First-principles data

With r2SCAN+rVV10, we obtain for one NH3 molecule in amorphous phase of SiO2 (at one cell's lowest site, centred 2.29 Å from the nearest atom of the undisturbed glass, closest contact H to O 1.88 Å, at rest) (remark: a learned potential made the glass) a q_Bader(molecule) of 0.04 e, a bond length (maximum over the molecule's bonds) of 1.023 Å, a displacement of the most displaced atom of the amorphous host of 0.30 Å and a strain energy of the glass network of 1.26 eV.
Calculations on an O atom (bonded to 2 Ga and 1 Zn; 3.45 Å from the defect) at interstitial H (charge +1; as a hydroxyl; nearest metals Zn at 2.4 Å, Zn at 2.5 Å, In at 2.7 Å, Ga at 3.5 Å and In at 3.6 Å) in low-density amorphous InGaZnO4 (5.24 g/cm³) with DFT (r2SCAN) (remark: not checked against measurements; a learned potential made the glass; without the cell's charged background, about 0.2 eV higher per unit of positive charge; with the core hole its sign may differ) yield an initial-state ΔBE(O 1s) vs. the O mean in the defect-free film of 0.05 eV and an initial-state ΔBE(O 1s) vs. the same atom without the defect of 0.06 eV.